Calculated properties

Q: What does PBE0 give for 2H-GaAs?
A: The computed smallest direct gap is 1.660 eV.
Experimentally, GaAs (sphalerite, F-43m) has a band gap of 1.42 eV (298 K).

Task: estimate the GW (G0W0@PBE) result for rutile HfO2.
Answer: computed band gap 5.54 eV
When HfO2 (phase not stated) is measured, the band gap is 5.8 eV.